DFT results

| Crystal | Case | Method | Remark | Result |
|---|---|---|---|---|
| CH₃CHOH/Ru(0001) precovered with dmpd at a density of 1.3 nm⁻² | 1.59 nm² cell, dmpd: 2,4-dimethylpentadienyl | rev-vdW-DF2 | - | sum of net atomic Bader charges over the adsorbate -0.30 e; adsorption-induced work function change -0.19 eV; highest harmonic vibrational frequency of the adsorbate 3430 1/cm |
| adsorbed CH on Ir(111) with preadsorbed N at 5.8 atoms/nm² | 1.03 nm² cell | rev-vdW-DF2 | - | sum of net atomic Bader charges over the adsorbate -0.23 e; adsorption-induced work function change -0.23 eV; highest harmonic vibrational frequency of the adsorbate 3036 1/cm |
| HBr adsorbed on hydroxylated tetragonal SrTiO3(001), SrO-ended, with 3.3 OH that bridge two Sr and 3.3 lattice OH per nm² | coverage 0.83 per nm², intact | r2SCAN+rVV10 | the real surface's reconstruction is left out; the surface is metastable, as it has a lower form; at best metastable, as a reacted form is lower in r2SCAN+rVV10 | adsorbate charge state from Bader charge analysis (net charge, electron gain negative) -0.02 e; adsorption-induced change in vacuum level, ΔE_vac -0.15 eV |
| CH₃CO adsorbed on the Rh(100) surface | - | rev-vdW-DF2 | - | sum of net atomic Bader charges over the adsorbate -0.47 e; ΔWF on adsorption, 1.16 nm² per adsorbate -0.30 eV; highest harmonic vibrational frequency of the adsorbate 3037 1/cm |
| aniline adsorbed on Ge(110), with one H on each top Ge atom | coverage 0.74 per nm², intact | r2SCAN+rVV10 | - | adsorbate charge state from Bader charge analysis (net charge, electron gain negative) 0.02 e; adsorption-induced change in vacuum level, ΔE_vac 0.14 eV |
| N₂O adsorbed on GaN(0001) with OH on 3/4 of the top Ga atoms and H₂O on the remaining 1/4 | coverage 0.95 per nm², intact | r2SCAN+rVV10 | the slab has an unscreened polarization field; the surface is metastable, as it has a lower form | adsorbate charge state from Bader charge analysis (net charge, electron gain negative) -0.01 e; adsorption-induced change in vacuum level, ΔE_vac -0.04 eV |
| HCl on the Al/Ni-terminated (110) surface of NiAl at an initial H coverage of 12.8 atoms nm⁻² | 0.94 nm² cell | rev-vdW-DF2 | - | sum of net atomic Bader charges over the adsorbate -0.06 e; adsorption-induced work function change 0.37 eV; highest harmonic vibrational frequency of the adsorbate 2549 1/cm |
| NF₃ adsorbed at the bare (111) facet of Cu₂O | coverage 0.81 per nm², intact | r2SCAN+rVV10 | at best metastable, as a reacted form is lower in r2SCAN+rVV10 | adsorbate charge state from Bader charge analysis (net charge, electron gain negative) -0.06 e; adsorption-induced change in vacuum level, ΔE_vac -0.24 eV |
| CH₂CH adsorbate on Al/Cu-terminated θ-phase CuAl₂(101) | - | rev-vdW-DF2 | - | sum of net atomic Bader charges over the adsorbate -0.78 e; ΔWF on adsorption, 1.41 nm² per adsorbate -0.18 eV; highest harmonic vibrational frequency of the adsorbate 3076 1/cm |
| CHF₃ adsorbed at the hydroxylated (111) facet of bixbyite-structured In₂O₃ bearing 3.4 bridging OH groups per nm² | coverage 0.56 per nm², intact | r2SCAN+rVV10 | - | adsorbate charge state from Bader charge analysis (net charge, electron gain negative) -0.04 e; adsorption-induced change in vacuum level, ΔE_vac 0.30 eV |
| Ru(CO)₂ adsorbed on the Al/Ru-terminated RuAl(110) surface | - | rev-vdW-DF2 | - | sum of net atomic Bader charges over the adsorbate -1.80 e; ΔWF on adsorption, 1.01 nm² per adsorbate 0.28 eV; highest harmonic vibrational frequency of the adsorbate 1436 1/cm |
| SiBr₂CH₃/ScSi(010) (Sc/Si-terminated, axis convention c < a < b) | - | rev-vdW-DF2 | some starts fell apart, so it may be short-lived | sum of net atomic Bader charges over the adsorbate -1.02 e; ΔWF on adsorption, 1.16 nm² per adsorbate 0.99 eV; highest harmonic vibrational frequency of the adsorbate 3010 1/cm |
| SiH3SiH2SiH2 adsorbed on Ni-terminated δ-Ni2Si(100) (axes b < a < c) precovered with 22.9 Ni per nm² | 1.05 nm² cell | rev-vdW-DF2 | - | sum of net atomic Bader charges over the adsorbate 0.24 e; adsorption-induced work function change -0.28 eV; highest harmonic vibrational frequency of the adsorbate 2164 1/cm |
| SiF₄(ads) on clean Ti(0001) | coverage 0.84 per nm², intact | r2SCAN+rVV10 | the slab's magnetism is unchecked; the slab's magnetism is probably much exaggerated; at best metastable, as a reacted form is lower in r2SCAN+rVV10; some Bader basins are ill defined | adsorbate charge state from Bader charge analysis (net charge, electron gain negative) -1.42 e |
| WF₆ on C(111):H (diamond, one H per topmost C) | coverage 1.14 per nm², intact | r2SCAN+rVV10 | the gap nearly closes, so it's sensitive to the cell and method | adsorbate charge state from Bader charge analysis (net charge, electron gain negative) -0.30 e; adsorption-induced change in vacuum level, ΔE_vac 1.35 eV; adsorbate magnetic moment, Hirshfeld spin analysis, magnitude 0.27 Bohr magnetons |
| WO(C6H6) adsorbed on W(110) | - | rev-vdW-DF2 | an adsorbate's ring lies on the surface, and has nearly left its metal | sum of net atomic Bader charges over the adsorbate -1.73 e; ΔWF on adsorption, 1.14 nm² per adsorbate -0.86 eV; highest harmonic vibrational frequency of the adsorbate 3074 1/cm |